DFT results

According to HSE06, B on Si's site next to C on Si's site in 3C-SiC (space group F-43m) (3C polytype, charge 0, spin 1/2, about Cs symmetry, nucleus: C with 1 C at 1.68 Å and 3 Si at 1.92 to 1.93 Å, 2.55 Å from the atom with the most spin) has a principal ¹³C hyperfine value (smallest in size) of 39.2 MHz, a principal ¹³C hyperfine value (middle in size) of 39.2 MHz, a principal ¹³C hyperfine value (largest in size) of 55.5 MHz and a core-polarization part of the isotropic ¹³C hyperfine coupling of -4.85 MHz. According to HSE06, Ag on C's site in C (space group Fd-3m) (charge +2, spin 1/2, about C3v symmetry, nucleus: C with 4 C at 1.53 to 1.56 Å, 2.55 Å from the atom with the most spin, mean of 6 alike) has a principal ¹³C hyperfine value (smallest in size) of 4.07 MHz, a principal ¹³C hyperfine value (middle in size) of 4.57 MHz, a principal ¹³C hyperfine value (largest in size) of 8.37 MHz and a core-polarization part of the isotropic ¹³C hyperfine coupling of -1.17 MHz.